First-principles data

compound	theory	remark	result
β-Ga1.75In0.25O3/β-Ga2O3 heterostructure (substrate: β-Ga1.75In0.25O3(001))	a dielectric-dependent hybrid + spin-orbit coupling	this method failed a lab check: barrier for holes	hole barrier from the first layer into the second -0.0456 eV
β-AlIn0.25Ga0.75O3/β-Al0.5Ga1.5O3 on β-Al0.5Ga1.5O3(−201)	a dielectric-dependent hybrid + spin-orbit coupling	this method failed a lab check: barrier for holes	hole barrier from the first layer into the second 0.0288 eV
Zn0.75Mg0.25O/ZnO heterostructure (substrate: Mg0.3125Zn0.6875O(0001))	HSE06 + spin-orbit coupling	this method failed a lab check: barrier for holes	hole barrier from the first layer into the second -0.203 eV
Ge0.90625Si0.09375/Hg0.3125Zn0.6875S0.875Se0.125 heterostructure (substrate: Ge(110))	HSE06 + spin-orbit coupling	-	hole barrier from the first layer into the second 1.56 eV; computed first layer's gap 0.749 eV; computed second layer's gap 1.83 eV
LaGaO3/CaHfO3 heterostructure (substrate: SrTiO3(001))	a dielectric-dependent hybrid + spin-orbit coupling	-	hole barrier from the first layer into the second 0.255 eV; computed first layer's gap 5.78 eV; computed second layer's gap 6.71 eV
Mg0.125Zn0.875O/Cd0.1875Zn0.8125O on ZnO(10−10)	HSE06 + spin-orbit coupling	this method failed a lab check: barrier for holes	hole barrier from the first layer into the second -0.199 eV
YLuO3/SrZrO3 on BaSn0.5Ti0.5O3(001)	a dielectric-dependent hybrid + spin-orbit coupling	-	hole barrier from the first layer into the second 0.954 eV; computed first layer's gap 6.36 eV; computed second layer's gap 5.91 eV
BaTi0.25Zr0.75O3/KNb0.25Ta0.75O3 heterostructure (substrate: PbSnO3(001))	a dielectric-dependent hybrid + spin-orbit coupling	-	hole barrier from the first layer into the second -0.421 eV; computed first layer's gap 4.38 eV; computed second layer's gap 3.28 eV
KNbO3/LaAl0.5Y0.5O3 on SrTiO3(001)	a dielectric-dependent hybrid + spin-orbit coupling	-	hole barrier from the first layer into the second 0.0725 eV; computed first layer's gap 2.98 eV; computed second layer's gap 6.82 eV
LaIn0.25Sc0.75O3/BaTi0.75Sn0.25O3 heterostructure (substrate: NdScO3(001))	a dielectric-dependent hybrid + spin-orbit coupling	-	hole barrier from the first layer into the second -0.0523 eV; computed first layer's gap 6.43 eV; computed second layer's gap 3.49 eV
Cd0.125Mg0.875S0.625Se0.375/InP on InP(110)	HSE06 + spin-orbit coupling	-	hole barrier from the first layer into the second -1.36 eV; computed first layer's gap 3.33 eV; computed second layer's gap 1.38 eV
β-Al1.25In0.25Ga0.5O3/β-Al0.75Ga1.25O3 on β-Ga2O3(−201)	a dielectric-dependent hybrid + spin-orbit coupling	this method failed a lab check: barrier for holes	hole barrier from the first layer into the second -0.0222 eV
LaScO3/Pb0.5Ba0.5SnO3 heterostructure (substrate: Pb0.5Ba0.5SnO3(001))	a dielectric-dependent hybrid + spin-orbit coupling	-	hole barrier from the first layer into the second -0.00970 eV; computed first layer's gap 6.10 eV; computed second layer's gap 3.03 eV
Ga0.875In0.125N/Al0.875In0.125N heterostructure (substrate: GaN(0001))	HSE06 + spin-orbit coupling	this method failed a lab check: barrier for holes	hole barrier from the first layer into the second 0.605 eV
Ca0.5Sr0.5SnO3/KTaO3 heterostructure (substrate: SrTiO3(001))	a dielectric-dependent hybrid + spin-orbit coupling	-	hole barrier from the first layer into the second -0.386 eV; computed first layer's gap 5.00 eV; computed second layer's gap 3.85 eV
InP/MgS heterostructure (substrate: In0.3125Ga0.6875As(110))	HSE06 + spin-orbit coupling	-	hole barrier from the first layer into the second 2.07 eV; computed first layer's gap 1.43 eV; computed second layer's gap 4.22 eV
Si0.53125Ge0.34375Sn0.125/Ge heterostructure (substrate: Ge(001))	HSE06 + spin-orbit coupling	-	hole barrier from the first layer into the second -0.235 eV; computed second layer's gap 0.716 eV
β-Al1.25Ga0.75O3/β-Al0.5Ga1.5O3 on β-Al1.5Ga0.5O3(−201)	a dielectric-dependent hybrid + spin-orbit coupling	this method failed a lab check: barrier for holes	hole barrier from the first layer into the second -0.242 eV
β-Ga1.75Al0.25O3/β-In0.25Al0.75GaO3 heterostructure (substrate: β-Ga2O3(−201))	a dielectric-dependent hybrid + spin-orbit coupling	this method failed a lab check: barrier for holes	hole barrier from the first layer into the second -0.0928 eV
ZnO/Zn0.9375Cd0.0625O heterostructure (substrate: GaN(10−10))	HSE06 + spin-orbit coupling	this method failed a lab check: barrier for holes	hole barrier from the first layer into the second -0.0350 eV
Ba0.5Pb0.5Hf0.25Ti0.75O3/BiSc0.75In0.25O3 on BiSc0.75In0.25O3(001)	a dielectric-dependent hybrid + spin-orbit coupling	-	hole barrier from the first layer into the second -0.329 eV; computed first layer's gap 2.81 eV; computed second layer's gap 3.49 eV
AgSb0.75Ta0.25O3/PbTi0.75Sn0.25O3 heterostructure (substrate: AgSb0.75Ta0.25O3(001))	a dielectric-dependent hybrid + spin-orbit coupling	-	hole barrier from the first layer into the second -0.607 eV; computed first layer's gap 2.27 eV; computed second layer's gap 2.56 eV
β-Ga1.25Al0.75O3/β-Ga0.5Al1.5O3 heterostructure (substrate: β-Ga0.5Al1.5O3(−201))	a dielectric-dependent hybrid + spin-orbit coupling	this method failed a lab check: barrier for holes	hole barrier from the first layer into the second 0.248 eV
Na0.5K0.5TaO3/CaSn0.75Hf0.25O3 heterostructure (substrate: SrTiO3(001))	a dielectric-dependent hybrid + spin-orbit coupling	-	hole barrier from the first layer into the second 0.380 eV; computed first layer's gap 4.01 eV; computed second layer's gap 5.87 eV
Ba0.5Sr0.5Zr0.5Sn0.5O3/Pb0.5Sr0.5SnO3 heterostructure (substrate: Ba0.5Sr0.5Zr0.5Sn0.5O3(001))	a dielectric-dependent hybrid + spin-orbit coupling	-	hole barrier from the first layer into the second -0.941 eV; computed first layer's gap 6.58 eV; computed second layer's gap 3.13 eV
SrZrO3/LaInO3 heterostructure (substrate: LaScO3(001))	a dielectric-dependent hybrid + spin-orbit coupling	-	hole barrier from the first layer into the second -0.723 eV; computed first layer's gap 5.90 eV; computed second layer's gap 4.88 eV
Sn0.0625Ge0.9375/AlAs heterostructure (substrate: Ge(110))	HSE06 + spin-orbit coupling	-	hole barrier from the first layer into the second 1.40 eV; computed first layer's gap 0.482 eV; computed second layer's gap 1.97 eV
MgSe/AlSb heterostructure (substrate: GaAs0.125Sb0.875(110))	HSE06 + spin-orbit coupling	-	hole barrier from the first layer into the second -2.39 eV; computed first layer's gap 3.31 eV; computed second layer's gap 1.25 eV
SrSnO3/Ca0.5Ba0.5HfO3 heterostructure (substrate: LaScO3(001))	a dielectric-dependent hybrid + spin-orbit coupling	-	hole barrier from the first layer into the second -0.156 eV; computed first layer's gap 4.25 eV; computed second layer's gap 6.01 eV
In0.125Al0.625Ga0.25N/GaN heterostructure (substrate: GaN(0001))	HSE06 + spin-orbit coupling	this method failed a lab check: barrier for holes	hole barrier from the first layer into the second -0.261 eV
GaSb/In0.0625Al0.1875Ga0.75As0.375Sb0.625 on In0.85Ga0.15As(001)	HSE06 + spin-orbit coupling	-	hole barrier from the first layer into the second 0.289 eV; computed first layer's gap 0.661 eV
Zn0.75Mg0.25O/ZnO heterostructure (substrate: Zn0.75Mg0.25O(10−10))	HSE06 + spin-orbit coupling	this method failed a lab check: barrier for holes	hole barrier from the first layer into the second -0.233 eV